Within HSE06, an extra hydrogen atom in an interstitial position near the boundary between Al$_2$O$_3$ (amorphous) and In$_2$O$_3$(001) (bixbyite) (on the a-Al$_2$O$_3$ side, 4.9 Å from interface 2, bonds: 1 O at charge +1, 2 Al at charge -1) (remark: one site in one model; a metastable level; this method missed its lab check; includes rebonding) is found to have a vertical level above valence band of bixbyite In2O3 (charge -1 to 0) of 0.57 eV, a reorganisation energy released in charge state 0 after vertical charge transition from -1 of 1.88 eV and a ΔQ between the relaxed geometries of charge states 0 and -1 of 4.2 amu^½ Å.